Simulation summary

At the DFT-r2SCAN level, Sb on Ge's site next to Si on Ge's site in diamond-cubic Ge [Fd-3m] (at the measured lattice, charge +1) (remark: such values missed their lab check; one k-point can split like atoms by about 0.3 eV) shows an initial-state chemical shift of the Ge 2p binding energy with respect to the defect-free host, averaged over 3 atoms located 3.0 Å from the center of the defect of 0.19 eV, an initial-state chemical shift of the Ge 2p binding energy with respect to the defect-free host, averaged over 3 atoms located 3.3 Å from the center of the defect of 0.45 eV, an initial-state chemical shift of the Ge 2p binding energy with respect to the defect-free host, averaged over 5 atoms located 4.2 Å from the center of the defect of 0.22 eV, an initial-state chemical shift of the Ge 2p binding energy with respect to the defect-free host, averaged over 2 atoms located 4.3 Å from the center of the defect of 0.23 eV, an initial-state chemical shift of the Ge 2p binding energy with respect to the defect-free host, averaged over 3 atoms located 5.0 Å from the center of the defect of 0.16 eV and an initial-state chemical shift of the Ge 2p binding energy with respect to the defect-free host, averaged over 3 atoms located 5.2 Å from the center of the defect of 0.23 eV.